Calculated properties

When zinc incorporated on the silver sublattice (Zn(Ag)) in monoclinic La2Ag2O5 (C2/m, no. 12) (substituted fraction x = 1/8) is calculated with DFT-HSE06, the density of states N(E) averaged over approximately EF ± 0.4 eV is 0.119 states/eV per atom.
We ran PBEsol+SOC on the (110) surface of PuRu (Pm-3m) (9.4 Å film) (remark: doubtful) and found that its surface energy γ is 1.39 J/m^2.
We ran PBEsol+SOC on a slab model of the (0001) surface of MoRu2 (~13 Å thick, outermost Ru replaced by Co) and found that its net magnetization is 0.25 μB per atom.
We ran DFT-HSE06 on a neutral niobium vacancy (V(Nb)) (site 1 of 5) in tetragonal Nb14MoIn (P4/mmm, no. 123) (32-atom host supercell, chemical potentials taken from the elemental phases) (remark: doubtful: it includes the strain energy of another functional's geometry) and found that its energy of formation is 2.74 eV.
We ran N12 on a neutral arsenic self-interstitial (As(i)) in tetragonal La2Pd4GeAs3 (P-4m2, no. 115) (calculated in a cell of 30 atoms) and found that its density of states N(E) averaged over approximately EF ± 0.4 eV is 0.445 states/eV per atom.
When the (100) surface of V3Ru4Ni (I4/mmm) (10.5 Å film) is calculated with DFT-HSE06, the density of states N(E) averaged over approximately EF ± 0.2 eV is 0.530 states/eV per atom.
We ran DFT-PBEsol on Cs2K2HgSb2 (R-3m) and found that its mean atomic volume is 48.4 Å³ per atom.
When a neutral sulfur vacancy (V(S)) (site 2 of 2) in monoclinic Zr2S3 (C2/m, no. 12) (S-rich limit, 30-atom supercell) is calculated with PET-OMat-S (machine-learned potential), the energy of formation is 3.40 eV.
When a neutral scandium-on-cobalt antisite defect (Sc(Co)) in tetragonal Sc2CoGa (P4/mmm, no. 123) (32-atom host supercell, chemical potentials taken from the elemental phases) is calculated with MACE-MPA-0 (machine-learned potential), the energy of formation is 1.78 eV.
We ran DFT-PBEsol on the (11-20) rhombohedral RuCo3Ni3 surface (R3m, no. 160) (6.3 Å thick film) and found that its surface energy γ is 2.74 J/m^2.
When the (11-20) rhombohedral RhNiSi4 surface (R-3m, no. 166) (3.9 Å thick film) is calculated with PET-OMat-S (machine-learned potential), the surface energy γ is 1.22 J/m^2.
When monoclinic NbCrB2 (Pm, no. 6) is calculated with PBEsol+DMFT, the max. long-lived d moment (PM state) is 0.245 μ_B, the max. instantaneous d moment is 1.893 μ_B and the quasi-particle mass in units of the bare band mass is 1.203.
When indium incorporated on the mercury sublattice (In(Hg)) (site 1 of 3) in triclinic Cd3Hg3S5Se (P1, no. 1) (substituted fraction x = 1/9) is calculated with DFT-HSE06, the calculated largest spacing between adjacent energy levels near the Fermi level is 0.963 eV and the calculated energy separation between the highest filled and lowest empty states is 0.000 eV.
When W substituting for Mg (6-fold site) in Mg3Nb6O11 (P-3m1) (1 in 6) is calculated with vdW-DF2, the calculated energy separation between the highest filled and lowest empty states is 0.021 eV.
When the (11-20) hexagonal LaNbSi3 surface (P6_3/mmc, no. 194) (12.4 Å thick film) is calculated with DFT-HSE06, the calculated energy gap is 0.00 eV.
We ran TPSS on silicon incorporated on the gallium sublattice (Si(Ga)) (next to 1 In and 3 Se) in trigonal In2GaTeSe2 (P3m1, no. 156) (with 25% silicon) and found that its calculated energy separation between the highest filled and lowest empty states is 0.000 eV.
We ran DFT-PBEsol on the (010) monoclinic MnPdTe4 surface (C2/m, no. 12) (4.0 Å thick film) and found that its average distance from each atom to its closest neighbor is 2.546 Å, its vertical distance between the film's topmost and bottommost nuclei is 2.238 Å and its shortest interatomic distance is 2.515 Å.
When the (11-20) trigonal InSnBi surface (P3m1, no. 156) (6.8 Å thick film) is calculated with HSE12s (remark: doubtful: it includes the strain energy of another functional's geometry), the surface energy γ is 0.25 J/m^2.
When phosphorus incorporated on the germanium sublattice (P(Ge)) (site 1 of 6) in rhombohedral Ge3Si (R3m, no. 160) (substituted fraction x = 1/24) is calculated with DFT-HSE06, the calculated largest spacing between adjacent energy levels near the Fermi level is 0.527 eV and the calculated energy separation between the highest filled and lowest empty states is 0.000 eV.
We ran HSE12s on chlorine incorporated on the oxygen sublattice (Cl(O)) (site 1 of 3) in monoclinic Ca2Co3O8 (C2/m, no. 12) (substituted fraction x = 1/16) and found that its total magnetic moment per cell is 5 μ_B.
We ran DFT-PBEsol on tetragonal Hf2Zn2Ga (P4/mbm, no. 127) and found that its formation energy from the elements is -0.31 eV atom⁻¹.
When triclinic copper metavanadate (P-1, no. 2) is calculated with WC, the net magnetization is 0.11 μB per atom.
We ran DFT (LDA) on the (10-10) hexagonal ScCoGe surface (P-62m, no. 189) (11.0 Å thick film) and found that its density of states N(E) averaged over approximately EF ± 0.2 eV is 0.872 states/eV per atom.
When the (110) surface of Zr5TiZn4 (P4/mmm) (9.2 Å film) is calculated with HSE12 (remark: doubtful: it includes the strain energy of another functional's geometry), the surface energy γ is 1.80 J/m^2.